InGaZnO4 in the amorphous state, O atom (bonded to 2 In, 1 Ga and 1 Zn; 3.27 Å from the defect) at an O vacancy (charge 0; the missing O was bonded to 1 Ga and 3 Zn; nearest metals Zn at 1.7 Å, Zn at 1.8 Å, Ga at 1.8 Å, Zn at 2.6 Å and In at 3.4 Å) by HSE06 on r2SCAN geometries (remark: such values missed their lab check; a learned potential made the glass) -> ¹⁷O QCC (C_Q) 2.20 MHz